Ca$_{2}$AgBiSe$_{4}$ (P2/m) by LDA (remark: doubtful) => m$_{e}$* 0.23 m_e
Sr$_{3}$WO$_{6}$ (Fm$\bar{3}$m) by r²SCAN => m$_{e}$* 0.81 m_e